Crystal & System & Method & Remark & Lower bound on log10 of the ratio of uptake rates, Ru(0001) to HfO2, at 150 °C & Upper bound on log10 of the uptake-rate ratio, Ru(0001) to HfO2, at 150 °C \\
\hline
clean Ru(0001) vs. amorphous HfO2 with 6.7 OH/nm² & initial uptake of tetrakis(tert-butoxo)hafnium after the inhibitor butanal (100 Pa; a layer with a one-molecule gap in each cell wherever it stays), P_prec = 10 Pa & transition-state theory on optB88-vdW//r²SCAN+rVV10 (no better than guessing on published processes) & r2SCAN+rVV10 missed its lab check on sticking probabilities; first steps on ideal surfaces, not a film's selectivity; one patch of a glass that a learned potential made; the limits are for a further step that takes 1 s or no time; this approach missed its lab check on selectivity; uptake on HfO2 is rough; uptake on Ru(0001) may be too high & -4.3 & 0.0 \\